At the r2SCAN+rVV10 level, orthorhombic Ag3 Br6 K1 (Cmmm) shows a K 3p electron count per atom (filled states) of 6.0, a DOS-weighted average of E − EF over occupied K 3p states of -12.82 eV, an Ag 4d electron count per atom (filled states) of 9.7, a DOS-weighted average of E − EF over occupied Ag 4d states of -3.41 eV, a Br 4p electron count per atom (filled states) of 5.5 and a DOS-weighted average of E − EF over occupied Br 4p states of -2.42 eV.
At the r2SCAN level, monoclinic C3 Nb4 S3 Ta2 (C2/c) shows a S 3p electron count per atom (filled states) of 4.6 and a DOS-weighted average of E − EF over occupied S 3p states of -5.87 eV.
According to r2SCAN, orthorhombic Ba1 H6 K4 (Cmcm) has a K 3p electron count per atom (filled states) of 6.0, a centroid of the occupied K 3p PDOS (E_VBM = 0) of -12.84 eV, a Ba 5p electron count per atom (filled states) of 6.0, a centroid of the occupied Ba 5p PDOS (E_VBM = 0) of -11.67 eV, a H 1s electron count per atom (filled states) of 1.6 and a centroid of the occupied H 1s PDOS (E_VBM = 0) of -0.42 eV.
At the r2SCAN level, orthorhombic Al1 Ir1 Ru1 Y2 (Imm2) shows an Al 3p electron count per atom (filled states) of 2.1 and a DOS-weighted average of E − EF over occupied Al 3p states of -3.08 eV.
At the r2SCAN+rVV10 level, LiUI4Br2 (C2/m) shows a U 6d electron count per atom (filled states) of 2.7, a U 5f electron count per atom (filled states) of 2.9, a centroid of the occupied U 5f PDOS (E_VBM = 0) of -0.75 eV, an I 5p electron count per atom (filled states) of 5.1, a centroid of the occupied I 5p PDOS (E_VBM = 0) of -1.29 eV and a Br 4p electron count per atom (filled states) of 5.2.
According to r2SCAN+rVV10, triclinic C10H12O4N2 (P-1) has a C 2p electron count per atom (filled states) of 2.6, a centroid of the occupied C 2p PDOS (E_VBM = 0) of -4.94 eV, a H 1s electron count per atom (filled states) of 0.6, a centroid of the occupied H 1s PDOS (E_VBM = 0) of -6.11 eV, an O 2p electron count per atom (filled states) of 4.5 and a centroid of the occupied O 2p PDOS (E_VBM = 0) of -3.99 eV.
According to r2SCAN+rVV10, monoclinic Br6 Mg1 Ra2 (P21/c) has a Br 4p electron count per atom (filled states) of 5.8 and a centroid of the occupied Br 4p PDOS (E_VBM = 0) of -1.22 eV.
According to r2SCAN, tetragonal Al1 Ca12 Sr3 (P4/mmm) has an Al 3p electron count per atom (filled states) of 3.7 and a DOS-weighted average of E − EF over occupied Al 3p states of -1.13 eV.